DFT results

crystal, symmetry, functional, result
Li2In2Te3S, C2, r²SCAN+rVV10 shifted to the HSE06 gap, refractive index at long wavelengths 2.51; electronic permittivity 6.32; refractive index at 589 nm 2.80; birefringence at long wavelengths 0.032; birefringence at 589 nm 0.091; onset of direct absorption at 1 per μm 2.37 eV
La2Ni4IrSn3, P-4m2, DFT-r2SCAN, "electrons per atom (filled shells, Ir 5d) 8.1; band centre from the Fermi level (filled shells, Ir 5d) -2.61 eV; electrons per atom (filled shells, Sn 5s) 1.4; band centre from the Fermi level (filled shells, Sn 5s) -7.90 eV; electrons per atom (filled shells, Sn 5p) 3.0; band centre from the Fermi level (filled shells, Sn 5p) -2.97 eV"
Ti5VRu4, P4/mmm, DFT-r2SCAN, volume 14.7 Å³/atom
MgIrGa4, C2/m, DFT-r2SCAN, states at the Fermi level 0.24 per eV per atom
C12HNF10, C2, r²SCAN+rVV10, bulk over shear modulus 2.65; longitudinal sound speed 3.45 km/s; transverse sound speed 1.73 km/s; mean sound speed 1.94 km/s; Debye temperature 261 K; minimum lattice thermal conductivity 0.79 W/(m K)
LaRhPdP2, P4/nmm, DFT-r2SCAN, elastic constant (C11) 209 GPa; elastic constant (C12) 103 GPa; elastic constant (C13) 111 GPa; elastic constant (C33) 219 GPa; elastic constant (C44) 73.6 GPa; elastic constant (C66) 54.9 GPa
Ba3RhC4, C2/m, DFT-r2SCAN, nearest neighbours (C–C) 1.29 Å; nearest neighbours (Rh–C) 1.98 Å; nearest neighbours (Ba–C) 2.91 Å
Ta2Mn3Ru, P63/mmc, DFT-r2SCAN, states at Fermi level with spin-orbit coupling 0.74 per eV per atom; cohesive energy with spin-orbit coupling 5.32 eV/atom
Hf2Mn3Si, P63/mmc, DFT-r2SCAN, magnetisation 0.19 T; spin polarisation at Fermi level 2 %
CaRu2CP, Cmcm, DFT-r2SCAN, shear modulus 73.2 GPa; Young's modulus 193 GPa; Poisson ratio 0.32; density 6.46 g/cm³; hydrostatic bulk modulus 173 GPa; universal anisotropy index 0.47
TlInVBr6, P-31c, r²SCAN+U+rVV10, "sizes of spin moments (with spin-orbit coupling, V) 2.55 μB"
Sn3GeO5, P21, DFT-HSE06, theoretical least direct gap 2.64 eV; theoretical band gap with spin-orbit coupling 2.30 eV; theoretical least direct gap with spin-orbit coupling 2.61 eV
Ti6MnAs2, P-62m, DFT-r2SCAN, absorption of a small sphere in water (400 to 700 nm) 14 μm²/μm³; absorption of a small sphere in water (700 to 1350 nm) 3.9 μm²/μm³
Ba3AgTa2O9, C2/m, DFT-r2SCAN, mean spins with what they induce (Ag) 1 μB
TlBaUBr6, P-31c, r²SCAN+U shifted to the HSE06 gap, refractive index at 589 nm (across c) 1.89; refractive index at 589 nm (along c) 1.85
Co2MnAl, Fm-3m, DFT-r2SCAN, log moment slope with log volume 0.68; hydrostatic bulk modulus 195 GPa
C6H8CdI2N4, C2/c, r²SCAN+rVV10, density 2.95 g/cm³
SrCaMg2Ag4, R-3m, DFT-r2SCAN, absorption of a small sphere in water (400 to 700 nm) 37 μm²/μm³; absorption of a small sphere in water (700 to 1350 nm) 4.5 μm²/μm³
Zr4AuAs, P4/mcc, DFT-r2SCAN, "electrons per atom (filled shells, As 4p) 3.6; band centre from the Fermi level (filled shells, As 4p) -4.21 eV"
(NH4)2Cu(PO3F)2·2H2O, C2/m, r²SCAN+U+rVV10, mean spins with what they induce (Cu) 1 μB
HfCd2In, P4/mmm, DFT-r2SCAN, absorption of a small sphere in water (400 to 700 nm) 13 μm²/μm³; absorption of a small sphere in water (700 to 1350 nm) 5.3 μm²/μm³
ScAgSn2, P4/mmm, DFT-r2SCAN, interband ε2 (3 eV) 14; interband ε2 (5 eV) 8.0
Ag3ZnIn, P-1, DFT-r2SCAN, "electrons per atom (filled shells, Ag 4d) 9.8; band centre from the Fermi level (filled shells, Ag 4d) -5.26 eV; electrons per atom (filled shells, Zn 3d) 10; band centre from the Fermi level (filled shells, Zn 3d) -7.87 eV; electrons per atom (filled shells, In 5s) 1.4; band centre from the Fermi level (filled shells, In 5s) -6.00 eV"
Na4ThNp3S8, R-3m, DFT-r2SCAN, plasma frequency 1.35 eV; rms Fermi velocity 2.17 ×10⁵ m/s; resistivity times mean free path 66.3 ×10⁻¹⁶ Ω m²; lowest plasma frequency 1.19 eV; highest plasma frequency 1.43 eV; resistivity times mean free path along best axis 59.8 ×10⁻¹⁶ Ω m²